| formula | space group | theory | remark | mean electron effective mass [electron masses] |
|---|---|---|---|---|
| ScAl2N3 | Imm2 | r2SCAN meta-GGA | - | 0.53 |
| BaSrPtO3 | C2/m | r2SCAN meta-GGA | doubtful | 0.41 |
| LiSr2AgO4 | P4/mmm | DFT (PBEsol) | - | 1.06 |
| Ga3Al2BAs6 | P3m1 | r2SCAN meta-GGA | - | 0.09 |